At the RPBE+D3 level, a (001) film of SiO2 (about 9 Å thick, with S for the outermost O) shows an E<sub>vac</sub> − E<sub>VBM</sub> of 7.0 eV. According to HSE06@PBE, the (100) facet of monoclinic ordered Sn<sub>0.25</sub>Si<sub>0.75</sub> [#10] (22.8 Å film, hydrogen-capped) has an E<sub>vac</sub> − E<sub>VBM</sub> of 4.6 eV. According to optB88-vdW, the (001) surface of anatase-type ZrO2 [I41/amd] (13.3 Å film) has an E<sub>vac</sub> − E<sub>VBM</sub> of 5.9 eV. According to PBE+D3(BJ), a 2D sheet of rhombohedral Sb<sub>2</sub>Se<sub>2</sub>Te [#160] (1 layer) (remark: doubtful) has an E<sub>vac</sub> − E<sub>VBM</sub> of 4.9 eV. According to DFT-r2SCAN, the (010) surface of Ge3Si2C [Cm] (7.2 Å film) has an E<sub>vac</sub> − E<sub>VBM</sub> of 5.0 eV. According to PBE+D3, the (11-20) facet of rhombohedral ZnGeN<sub>2</sub> (zinc germanium dinitride) [#160] (8.0 Å film) has an E<sub>vac</sub> − E<sub>VBM</sub> of 5.3 eV. At the DFT-PBE level, the (0001) facet of A-type scandium(III) oxide (11.1 Å film) shows an E<sub>vac</sub> − E<sub>VBM</sub> of 6.9 eV. At the DFT-PBE level, the (100) facet of monoclinic ordered Hf<sub>0.5</sub>Zr<sub>0.5</sub>O<sub>2</sub> [#4] (15.1 Å film) shows an E<sub>vac</sub> − E<sub>VBM</sub> of 7.2 eV. At the PBE+D3(BJ) level, substitutional Si (Si<sub>C</sub>) in a sheet of C (carbon) (1 in 32) (remark: doubtful) shows an E<sub>vac</sub> − E<sub>VBM</sub> of 4.5 eV. According to HSE06@PBE, the (100) facet of tetragonal LiBeAs [#129] (5.6 Å film) has an E<sub>vac</sub> − E<sub>VBM</sub> of 4.6 eV. According to DFT-PBEsol, the (10-10) facet of wurtzite cadmium(II) selenide [#186] (18.6 Å film) has an E<sub>vac</sub> − E<sub>VBM</sub> of 5.7 eV. Experimentally, CdSe (wurtzite, P63mc) has an ionisation energy of 6.62 eV (photothreshold). At the PBE+D3(BJ) level, the (11-20) facet of trigonal CdZnSeTe [#156] (6.5 Å film) shows an E<sub>vac</sub> − E<sub>VBM</sub> of 5.6 eV. According to DFT (LDA), a 2D sheet of Hf<sub>3</sub>Se<sub>4</sub>STe (remark: doubtful) has an E<sub>vac</sub> − E<sub>VBM</sub> of 5.5 eV. According to DFT-PBEsol, a neutral Te vacancy (V<sub>Te</sub>) (next to 1 Bi and 2 Sb) in a sheet of BiSbTe<sub>3</sub> (20-atom cell) (remark: doubtful) has an E<sub>vac</sub> − E<sub>VBM</sub> of 4.7 eV. According to DFT-PBE, the (010) facet of orthorhombic Ag<sub>2</sub>Se (silver(I) selenide) [#63] (11.6 Å film) has an E<sub>vac</sub> − E<sub>VBM</sub> of 5.1 eV. At the DFT-PBE level, the (010) surface of Pb2STe [C2/m] (17.6 Å film) shows an E<sub>vac</sub> − E<sub>VBM</sub> of 4.6 eV. At the DFT (LDA) level, the (11-20) surface of CdZnSe2 [R3m] (6.1 Å film) shows an E<sub>vac</sub> − E<sub>VBM</sub> of 5.8 eV. At the revPBE level, the (110) facet of indium(III) antimonide-I (7.0 Å film) shows an E<sub>vac</sub> − E<sub>VBM</sub> of 4.5 eV. In the lab, it shows an ionisation energy of 4.84 eV (single crystal, (110) face, 1x1 surface). According to DFT-r2SCAN, the (100) facet of tetragonal CuBiOTe [#129] (4.0 Å film) has an E<sub>vac</sub> − E<sub>VBM</sub> of 3.7 eV. At the HSE06@PBE level, the (0001) facet of trigonal SnO<sub>2</sub> (stannic oxide) [#154] (10.6 Å film) shows an E<sub>vac</sub> − E<sub>VBM</sub> of 8.9 eV. Experimentally, SnO2 (P42/mnm) has an ionisation energy of 8.6 eV. At the HSE06@PBE level, the (11-20) facet of h-magnesia [#194] (5.3 Å film) shows an E<sub>vac</sub> − E<sub>VBM</sub> of 6.6 eV. Measurements on MgO (Fm-3m) find an ionisation energy of 6.7 eV (MIES). According to DFT (LDA), a 2D sheet of trigonal TlGaSeTe [#156] (1 layer) (remark: doubtful) has an E<sub>vac</sub> − E<sub>VBM</sub> of 5.4 eV. According to DFT-PBE, the (11-20) facet of rhombohedral ordered Mg<sub>0.5</sub>Hg<sub>0.5</sub>S [#160] (4.1 Å film) has an E<sub>vac</sub> − E<sub>VBM</sub> of 6.1 eV. At the rev-vdW-DF2 level, the (11-20) facet of trigonal ordered Hg<sub>0.5</sub>Zn<sub>0.5</sub>S [#156] (6.0 Å film) shows an E<sub>vac</sub> − E<sub>VBM</sub> of 6.1 eV.